Simulation summary

| Crystal | Space group | Theory | Formation energy [eV per atom] |
|---|---|---|---|
| Pt3Ag2Au4 | Cm | r2SCAN+rVV10 | 0.03 |